Compound  Space group  Case  Theory  Remark  Result
AlCl3 on hydroxyl-covered α-Al2O3 (1-102) with μ1-OH and bridging OH densities of 4.1 and 4.1 nm⁻², respectively  -  not dissociated, surface concentration 0.82E14 cm-2  r²SCAN+rVV10  not checked against measurements; partly dissociated, with a bond stretched by over 18%; counts from the monomer, though the vapour can be largely dimers; a bond of the surface opens  E_slab+ads − E_slab − E_ads,free -3.47 eV
the first transition state in the aqueous cleavage of the Si-N bond of Si(NH2)2F-N(SiH3)2 (a cluster model of silicon nitride) by H3PO4  -  3 further explicit waters, etchant at 1 mol/L, associative path; at this point: Si-O forms  ωB97M-V/SMD//B3LYP-D4  -  WBI of the Si–N bond to the leaving group 0.77; q_IAO(central Si) 1.83 e; leaving N atom charge (IAO) -1.33 e; Wiberg bond order (WBO) of the forming silicon–oxygen bond 0.16
interstitial H defect in the near-interface region of a HfO2/SiO2/Si0.75Ge0.25(001) stack with the Si0.75Ge0.25 strained to match Si  -  0.6 Å into the amorphous SiO2 from interface 4, the lower (001) face of Si0.75Ge0.25 against SiO2, bonded to 2 Si at charge +1, bonded to 1 Si at charge -1  HSE06 hybrid DFT  one site in one model; this method missed its lab check  Fermi contact coupling of 73Ge at the atom carrying the most spin, charge state 0 -110.5 MHz
wurtzite Al0.67Sc0.33N with Gd on 4.17% of the cation sites  -  stress-free, one quasi-random Al30Sc16Gd2N48 cell  HSE06 hybrid DFT  the same calculation in r2SCAN+rVV10 missed its lab check  thickness-extensional coupling factor squared, k_t² 22.1 %
Fe3C-type Pd3Si  -  r2SCAN cell and atomic positions, with b > a > c  r2SCAN meta-GGA  -  Fermi velocity averaged over the Fermi surface 4.83 ×10⁵ m/s
Lu-doped wurtzite Al0.83Sc0.17N with Lu on 16.7% of cation sites  -  fully relaxed, one Al32Sc8Lu8N48 SQS, uniform switching through the layered hexagonal (P6_3/mmc) structure  r²SCAN+rVV10  -  mean anion travel with respect to the cation sublattice 1.078 Å; effective charge per anion over the polarization reversal path -3.00 e
clean (010)-oriented NiSi surface (Pnma convention, b shorter than a and c)  -  C atom (bonded to H and 2 C, and to Si of the surface) of intact adsorbed MgCp2, 0.89 nm⁻² coverage  RPBE ΔSCF on r²SCAN+rVV10 geometries  not checked against measurements; the thin slab distorts; the surface is metastable, as it has a lower form; partly dissociated, with a bond stretched by over 18%; at best metastable, as a reacted form is lower  core-level C 1s binding-energy shift (relative to C bonded to H, 2 C and Mg in gaseous MgCp2, after adding the adsorbate-free surface's work function) -0.99 eV
O vacancy near the interface of amorphous HfO2 on single-layer WSe2  -  2.0 Å into the amorphous HfO2 from interface 1, total charge +1, reaction: H in the O vacancy → the vacancy + H on a nearby anion  r²SCAN+rVV10 + transition-state theory with a kT/h prefactor  one path at one site in one model; not checked against measurements  log10(k_forward [s⁻¹]), ZPE included, at 125 °C -20.8; log10(k_forward [s⁻¹]), ZPE included, at 400 °C -6.8; log10 of the backward rate constant in s⁻¹, including ZPE correction, at 125 °C 9.9; log10 of the backward rate constant in s⁻¹, including ZPE correction, at 400 °C 11.3
bcc W(110) / 7 atomic planes of N-terminated rock-salt TiN(111) / bcc Mo(110) junction  -  layers bottom-up, 10:9:10 surface cells, max. strain 1.1%, close-packed directions parallel  DFT (PBEsol)  the same calculation in r2SCAN missed its lab check; an idealized interface  work of adhesion per unit area between the lower tungsten crystal and TiN 5.53 J m-2; Wa of the upper Mo/TiN interface 5.55 J m-2
wurtzite AlN  P63mc  H on N's site, charge +2  DFT (PBEsol)  -  on-site IFC of H (softest axis) 2.3 eV/Å²; intermediate principal on-site spring constant k_mid of hydrogen 2.9 eV/Å²; largest eigenvalue of the on-site force-constant matrix of H 2.9 eV/Å²
formation of 2 OH* from H2O* and O* on the Si-terminated (111) facet of CoSi2  -  -  RPBE//rev-vdW-DF2  not checked against measurements  reaction energy for separately adsorbed reactants and products -0.93 eV
amorphous InGaZnO4 (cooled at 3 K/ps)  -  O atom (bonded to 2 In and 1 Zn at 1.99 to 2.05 Å), defect-free, quenched sample 2  LAK on r²SCAN geometries  such values missed their lab check; a learned potential made the glass  C_Q (e²qQ/h) of ¹⁷O 3.80 MHz
Al2O3 on (0001)-oriented GaN  -  Al atom (bonded to 4 O at 1.81 to 1.95 Å and 1 N at 1.94 Å; 1.0 Å into the amorphous Al2O3 from the interface at the N face (000-1) of GaN) in a stack  PBEsol ΔSCF on HSE06 geometries  atoms' shifts narrowly missed their lab check; one small model of the interface; the glass has partly ordered; the frozen core made Al's shifts 12% off in test molecules  ΔBE(Al 2p) vs. the amorphous Al2O3 interior mean 0.00 eV; initial-state (IS) term of the Al 2p core-level shift (CLS) with the mean line inside the amorphous Al2O3 taken as zero 0.26 eV; final-state (relaxation) component of the Al 2p chemical shift referenced to the mean peak position inside the amorphous Al2O3 -0.26 eV
Gd-doped wurtzite AlN with Gd on 33.3% of cation sites  -  (0001) epitaxial film, biaxial strain of +2%, alloy modelled by one Al32Gd16N48 SQS, spatially uniform P reversal passing through hexagonal BN-like layers  DFT (PBEsol)  -  spontaneous polarization Ps (half the switched charge along c) 95.9 μC cm⁻²
gas-phase reaction Si(NHtBu)(NMe2)3 → Si(NH2)(NMe2)3 + Me2C=CH2  -  -  r²SCAN-D4//PBE0-D3(BJ)  not checked against measurements  reaction enthalpy at 298 K 59.9 kJ mol⁻¹
Mo(NMe2)4 adsorbed on bare Cu2O(111)  -  not dissociated, surface concentration 0.81E14 cm-2  ωB97M-V//r²SCAN+rVV10  not checked against measurements; partly dissociated, with a bond stretched by over 18%  E_slab+ads − E_slab − E_ads,free -3.41 eV
cubic Ta  Im-3m, cubic  relaxed [100] tensile loading at a fixed hydrostatic pressure of 4 GPa, with the pressurized crystal as the stress and strain reference  RPBE  not checked against measurements  ideal tensile strength (first maximum of the true stress) 13.4 GPa; ε_eng at peak tensile stress 16.6 %
the gas-phase reaction Zr(NH2)(NMe2)3 → Zr(NMe2)3 + NH2  -  -  a collision-limit estimate on ωB97M(2)//PBE0-D3(BJ)  not checked against measurements  log₁₀ of the upper-bound high-pressure-limit rate coefficient in s⁻¹ at 200 °C -29.0; log₁₀ of the upper-bound high-pressure-limit rate coefficient in s⁻¹ at 300 °C -20.9; log₁₀ of the upper-bound high-pressure-limit rate coefficient in s⁻¹ at 400 °C -15.3
polar o-HfO2 with 9.38% of the cations replaced by Pb and 4.69% of the O sites left vacant as compensation  -  zero external stress, one special quasi-random Hf29Pb3O61 cell, domain-wall-free switching with interchange of the spacer and polar layers  r²SCAN+rVV10  -  mean anion travel with respect to the cation sublattice 0.495 Å; effective charge per anion over the polarization reversal path -1.93 e
F on O's site in amorphous In-Ga-Zn oxide (In:Ga:Zn = 1:1:4)  -  at an O site originally bonded to Zn at 1.97 Å, Zn at 1.97 Å, In at 2.08 Å, In at 2.48 Å  HSE06 hybrid DFT  a learned potential made the glass; not checked against measurements; one site in one model  (-1/+1) CTL below the CBM -0.91 eV
bare Mo(110) surface  -  reaction iPrOH → OiPr* + H* (by O-H scission; iPrOH = isopropanol), A = 1.12 nm², P = 10 Pa  transition-state theory on rev-vdW-DF2//r²SCAN+rVV10  this method missed its lab check on sticking probabilities  activation energy of the reaction from the adsorbed state, from the local Arrhenius slope at 250 °C 0.12 eV; lg(k/s⁻¹) for the reaction starting from the adsorbed state, 250 °C 11.8; base-10 logarithm of the reverse rate coefficient in s⁻¹ at 250 °C -3.6; log10 of the reaction probability per surface collision at 250 °C 0.0
isolated neutral Be–Os diatomic system  -  lowest electronic state found, relative to the separated-atom limit  scalar-relativistic CCSD(T)  not checked against measurements  interaction energy ΔE_int at 0.45 Å 660.9 eV; interaction energy ΔE_int at 0.5 Å 481.5 eV; interaction energy ΔE_int at 0.6 Å 270.1 eV
β-Si3N4  -  (P(Si) + Ge(Si)) complex, charge +1, C1 symmetry, atom: the defect's P, with 4 N as neighbours  r2SCAN meta-GGA  -  largest principal self-force constant with all other atoms frozen 48.3 eV/Å²; on-site force constant along the intermediate principal axis (all other atoms fixed) 45.3 eV/Å²; lowest eigenvalue of the single-atom Hessian (all other atoms frozen) 42.0 eV/Å²
a regular Si atom (as a self-trapping site) near the interface of monoclinic HfO2(001) on amorphous SiO2  -  0.6 Å into the amorphous SiO2 from interface 1, at a site bonded to 4 O  HSE06 hybrid DFT  one site in one model; the carrier is trapped on other atoms nearby; this method missed its lab check  Fermi contact coupling of 177Hf at the atom carrying the most spin, charge state -1 -37.5 MHz
InCl3 + SiCl2 → In(SiCl3)Cl2 (insertion, gas phase)  -  -  ωB97M-V//ωB97X-D3(BJ)  -  enthalpy of reaction at 298 K -155.4 kJ mol⁻¹; ΔGr at 1 bar and 100 °C -94.4 kJ mol⁻¹; ΔGr at 1 bar and 200 °C -77.1 kJ mol⁻¹; ΔGr at 1 bar and 300 °C -59.8 kJ mol⁻¹; ΔGr at 1 bar and 400 °C -42.5 kJ mol⁻¹
single interstitial Li atom in a-SiOCN:H with 11% H  -  q = 0, mean over supercells  r2SCAN meta-GGA  not checked against measurements; the glass is a bond-switching model; charge or spin leaves the guest in some cells  migration energy barrier to a distance of 10 Å, referenced to the lowest site 1.33 eV
cubic BAs  F-43m, cubic  Li(i) defect, [defect] = 1×10²⁰ cm⁻³, q = +1, ignoring scattering from mobile carriers  PBEsol (partly with r²SCAN force constants) + T-matrix and Boltzmann transport  the same calculation in r2SCAN missed its lab check on dopants that give free carriers  mean phonon-defect scattering rate τ⁻¹ at a frequency of 1.5 THz 0.037 ns⁻¹; mean phonon-defect scattering rate τ⁻¹ at a frequency of 2 THz 0.13 ns⁻¹; mean phonon-defect scattering rate τ⁻¹ at a frequency of 3 THz 0.92 ns⁻¹; mean phonon-defect scattering rate τ⁻¹ at a frequency of 4 THz 8.1 ns⁻¹; mean phonon-defect scattering rate τ⁻¹ at a frequency of 6 THz 35 ns⁻¹; mean phonon-defect scattering rate τ⁻¹ at a frequency of 8 THz 40 ns⁻¹
bare Ir(111)  -  reaction Br* + H* → HBr (ligand's removal by adsorbed hydrogen; following HBr → Br* + H*), 1.02 nm² cell  r²SCAN+rVV10  -  d(H–Br) at the TS (bond formed) 1.46 Å; d(H–Ir) at the TS (bond cleaved) 2.58 Å; TS bond length r(Br–Ir), shortest of 3 bonds broken in the reaction 2.66 Å; length of the longest of 3 scissile Br–Ir bonds in the TS geometry 3.94 Å; νi(TS), lower bound 162 cm⁻¹
H-terminated Si(100)-(2×1) (one H per dimer atom)  -  C atom (in C2H4O2; bonded to 2 O and C, and to Si of the surface) of reacted acetic acid (inserted into a surface Si-Si bond), 0.85 nm⁻² coverage  r²SCAN ΔSCF on r²SCAN+rVV10 geometries  not checked against measurements; other products may be lower  C 1s binding energy minus that of C bonded to 2 O and C in gaseous AcOH -3.28 eV; ΔBE_initial-state(C 1s) vs. C bonded to 2 O and C in AcOH(g) -0.24 eV; core-hole screening contribution to the C 1s binding energy shift with respect to C bound to 2 O and another C in gaseous AcOH -3.04 eV
Nd-doped rutile TiO2 with 2 Nd replacing Ti and 1 O vacancy per 12 formula units  -  most stable configuration found, cell and ions fully relaxed, P1 symmetry, ideal rutile axes (a ≤ b)  DFT-LDA  the same calculation in r2SCAN+rVV10 missed its lab check; the rutile cell is partly reconstructed; the rutile cell can't hold a distortion that may lower it; the cell is polar, so this may be a frozen ferroelectric's response; undoped rutile TiO2 comes out much too soft  polar soft-mode frequency ωSM along a 130 cm⁻¹; frequency of the b-polarised soft phonon 163 cm⁻¹; c-axis soft-mode frequency 356 cm⁻¹; soft-mode fraction of the ionic dielectric constant along a 0.13; fraction of the b-axis ionic permittivity due to the soft mode 0.10; soft-mode fraction of the ionic dielectric constant along c 0.09
formation of [Fe(C2H8N2)2(H2O)2]³⁺ from [Fe(C2H9N2)(OH)(H2O)4]³⁺ and C2H8N2 in aqueous solution with release of 3 H2O  -  ligand, in any protonation state: ethylenediamine  ωB97M-V/SMD//B3LYP-D4 with no outer waters  this method missed its lab check; the method's mean absolute error on like measurements is 8.1 log units  log10 of the stability constant at 25 °C 10.9; standard Gibbs energy of reaction (ΔrG°) at 25 °C -62.1 kJ mol⁻¹
elementary step AlHI* + * → AlI* + H* on θ-CuAl2(001) with Al termination  -  -  harmonic transition-state theory on rev-vdW-DF2  this method missed its lab check on barriers  log10(kf/s⁻¹) at 200 °C 7.4; log10(kf/s⁻¹) at 300 °C 8.4; log10(kf/s⁻¹) at 400 °C 9.1; base-10 logarithm of the per-site reverse rate constant in s⁻¹ at 300 °C and unit coverages 9.6